Computed values

PtIn intermetallic in C2/m, (110)-oriented surface | r2SCAN | surface energy per unit area 1.10 J m-2
tin niobium oxide (Sn₃Nb₄O₁₆) in Immm | HSE06 | magnetic moment 0.00 μ_B/atom
Ni₂Pd₅Al₈ intermetallic in R3̄m, V_Ni (q = 0) | r2SCAN | vacancy-induced Δμ_tot 0.00 μ_B
KAl(CN2)2 in P-4n2, (100) surface | r2SCAN | ionization potential (IP) 4.68 eV
SrLaAlTiO6 in F-43m, (211) surface | r2SCAN | surface energy per unit area 1.51 J m-2
strontium copper molybdenum oxide (Sr₃Cu₂Mo₄O₁₆) in P1̄, (001)-oriented surface, on: cation | r2SCAN+U | ΔE_ads(CO) at a metal/metalloid cation site -1.21 eV | ΔE_ads(H₂O) at a metal/metalloid cation site -0.77 eV | CO adsorption energy minus H₂O adsorption energy on a metal/metalloid cation -0.44 eV
TlTa4Sb11O32 in P1 | HSE06 | theoretical band gap 2.41 eV
Ru3Pt in R-3m, (0001) surface | r2SCAN | r2SCAN molecular adsorption energy of H₂O -0.24 eV